First-principles data

When the (100) face of orthorhombic CaFeO$_3$ (5.3 Å film) is calculated with hybrid DFT (HSE06), the valence band maximum below the vacuum level is 7.0 eV.
We ran PBEsol+DMFT on a sulfur-on-nitrogen substitution (5-fold site) in Ba1 Ca1 Co1 N2 (space group C2/m) (25% S) and found that its max. long-lived d moment (PM state) is 1.054 Bohr magnetons and its largest instantaneous d-shell moment m$_{inst}$ is 1.635 Bohr magnetons.
We ran GW (G0W0@r2SCAN) on Cs2CaSe2 (space group Ibam) and found that its calculated smallest direct gap is 4.073 eV.
When a neutral S vacancy (site 6 of 6) in CdZn2S3 (space group Cm) (36-atom cell) is calculated with DFT (r2SCAN), the average outward relaxation of the first-neighbor shell around the defect is -0.299 Å and the largest atomic shift in the host crystal is 0.558 Å.
We ran hybrid DFT (HSE06) on the (100) face of Ag4 Ba1 Pd2 (space group I4/mmm) (7.0 Å film) (remark: doubtful: it includes the strain energy of another functional's geometry) and found that its surface energy per unit area is 0.7 J/m².
When Cd substituting for Cu in Rb2CuTaSe4 (space group P-1) (1 in 4) is calculated with N12, the total spin moment per cell is 0.998 Bohr magnetons and the largest local magnetic moment (spin contribution) is 0.217 Bohr magnetons.
When the (11-20) face of Ir1 K1 Se2 (space group R-3m) (11.6 Å film) is calculated with hybrid DFT (HSE06), the calculated smallest direct gap is 1.211 eV.
When V8N (space group P42/mnm) is calculated with HISS, the calculated band gap is 0.0 eV.
We ran DFT (LDA) on the (110) face of Mo1 Ni1 Ti2 (space group P4/mmm) (8.7 Å film) and found that its N(E) within ~0.2 eV of E$_F$ is 1.120 states/eV per atom.
When Al1 Cu1 W1 (space group P3$_1$12) is calculated with r2SCAN-L, the N(E) within ~0.2 eV of E$_F$ is 0.597 states/eV per atom.
When Fe2AlSi (space group P4/mmm) is calculated with DFT-PBEsol (remark: without LO-TO splitting), the ω$_{max}$(Γ) is 383 cm^-1.
We ran DFT (r2SCAN) on the (100) face of Ge2 La1 Mn1 Pd1 (space group I-4m2) (8.5 Å film) and found that its calculated band gap is 0.0 eV.
When HfZr2TiSe8 (space group C2/m) is calculated with PET-OMat-S (machine-learned potential) (remark: doubtful: it includes the strain energy of another functional's geometry), the formation energy referenced to the R-3m phases of Hf$_3$TiSe$_8$ and Zr$_3$TiSe$_8$ is 0.066 meV per atom.
We ran DFT (r2SCAN) on the (110) face of Ca1 Sr3 Zn2 (space group P4mm) (5.4 Å film) and found that its nearest-neighbor distance averaged over all atoms is 3.118 Å, its separation of the film's two opposite outermost atomic planes is 2.991 Å and its smallest interatomic separation is 2.972 Å.
When neutral antisite antimony on the arsenic sublattice in As2 Ga5 P1 Sb2 (space group I-4m2) (30-atom cell) is calculated with DD-RSH-CAM, the calculated largest gap near E$_F$ is 0.817 eV and the calculated ε(lowest unoccupied) − ε(highest occupied) is 0.817 eV.
We ran DFT-PBEsol on Co1 Zn1 Zr1 (space group P-62m) and found that its lattice parameter a is 6.776 Å, its c lattice constant is 3.364 Å, its volumetric mass density is 8.027 g/cm^3, its nearest-neighbor distance averaged over all atoms is 2.531 Å and its average distance from Zn to its 12 nearest neighbors is 2.785 Å.
We ran DFT-PBEsol on a neutral vacant cadmium site (4-fold site) in Cd2 O1 S1 (space group Pnma) (32-atom cell) (remark: doubtful) and found that its total spin moment per cell is 0.284 Bohr magnetons and its largest local magnetic moment (spin contribution) is 0.045 Bohr magnetons.
We ran hybrid DFT (HSE06) on Hg substituting for Cd (site 2 of 3) in Cd3Zn2S3Te2 (space group Cm) (1 in 9) (remark: doubtful: it includes the strain energy of another functional's geometry) and found that its substitution energy is 0.9 eV.
When the (001) face of Co3 Fe2 Ni4 (space group C2/m) (10.5 Å film) is calculated with DFT-PBEsol, the N(E) within ~0.2 eV of E$_F$ is 1.100 states/eV per atom, the spin polarization near E$_F$ is -70.48 % and the largest local magnetic moment (spin contribution) is 2.942 Bohr magnetons.
When the (100) face of Fe1 Ni1 Ti4 (space group Cmmm) (8.4 Å film) is calculated with DFT (r2SCAN), the workfunction is 4.0 eV.
When a neutral Zn vacancy (site 2 of 7) in HgZn7S8 (space group P3m1) (48-atom cell) is calculated with DFT-PBEsol, the calculated largest gap near E$_F$ is 1.126 eV and the calculated ε(lowest unoccupied) − ε(highest occupied) is 0.000 eV.
When Cu substituting for Zn in K2ZnBr4 (space group P21/m) (25% Cu) is calculated with DFT (r2SCAN), the total spin moment per cell is 1 Bohr magnetons and the largest local magnetic moment (spin contribution) is 0.513 Bohr magnetons.
When a neutral vacant molybdenum site in Co3 Mo1 (space group I4/mmm) (32-atom cell) is calculated with PBEsol+DMFT, the max. long-lived d moment (PM state) is 0.677 Bohr magnetons and the largest instantaneous d-shell moment m$_{inst}$ is 1.775 Bohr magnetons.
We ran WC on Cr4 Ga1 W1 (space group F-43m) and found that its N(E) within ~0.4 eV of E$_F$ is 0.716 states/eV per atom.
We ran r2SCAN-L on a neutral vacant sulfur site (site 6 of 10) in Nb1 S10 W4 (space group Cm) (30-atom cell) and found that its N(E) within ~0.4 eV of E$_F$ is 0.262 states/eV per atom.
When the (100) face of Co1 Ta2 (space group I4/mcm) (12.1 Å film) is calculated with DFT-PBEsol, the workfunction is 3.8 eV.
We ran SevenNet-0 (machine-learned potential) on Hf1 O6 Sr2 Ti1 (space group I4/m) and found that its highest phonon frequency at q = 0 for the cell used in the calculation is 793.0 cm^-1.
We ran hybrid DFT (HSE06) on the (110) face of Ca3 Ge4 Zn2 (space group C2/m) (11.7 Å film) and found that its calculated band gap is 0.0 eV.
When neutral antisite cadmium on the zinc sublattice in Cd2 Mg1 O4 Zn1 (space group P2/m) (32-atom cell, from the pure elements) is calculated with r2SCAN+D3(BJ), the ΔE$_f$ is 0.8 eV.
We ran v2-sregTM on CrRh4 (space group I4/m) and found that its net magnetic moment μ is 0.3 μB per atom.
When a sheet of Pb2HgO2Cl2 (space group C2/m) (2 layers) is calculated with GAM, the valence band maximum below the vacuum level is 5.9 eV.
When Re substituting for Ti in rock-salt TiC (space group Fm-3m) (6.25% Re) is calculated with hybrid DFT (HSE06), the N(E) within ~0.4 eV of E$_F$ is 0.207 states/eV per atom.